DFT results

BaCu3S3 (R-3), neutral S on the Cu site (SCu), calculated in a cell of 28 atoms by r2SCAN meta-GGA → mean density of states in a window of roughly ±0.4 eV centred on EF 0.612 states/eV per atom
HfZrNbS6 (P312) by r2SCAN+D3(BJ) → mean density of states in a window of roughly ±0.2 eV centred on EF 0.480 states/eV per atom
ScNiAlN (P4/nmm) by DFT (PBEsol) → cell volume per atom 12.7 Å^3/atom
ordered Sn0.1Si0.4Ge0.5 (R3m), neutral Li interstitial (Li_i), vs. pure elements, 30 atoms/cell by optB88-vdW (remark: doubtful: it includes the strain energy of another functional's geometry) → formation energy E_f 0.45 eV
Ca2Pd3Si (R-3m), substitutional As impurity at the Si site (AsSi), 1-in-4 replacement by DFT (PBEsol) → substitution energy E_sub 0.04 eV
ordered Ba0.5Sr0.5MgBi2(100) (I4mm), 4.6-Å-thick slab by r2SCAN meta-GGA → ionization energy 4.09 eV
hcp Fe, Ti substitutional (TiFe), 1-in-36 replacement by GAM (remark: doubtful: it includes the strain energy of another functional's geometry) → substitution energy E_sub -6.36 eV
VNi (P4/nmm), (001) surface, 10.8 Å film by PBEsol+SOC → mean density of states in a window of roughly ±0.2 eV centred on EF 1.046 states/eV per atom, maximum site-projected spin moment 1.352 μ_B, magnitude of the largest atomic orbital magnetic moment 0.017 μ_B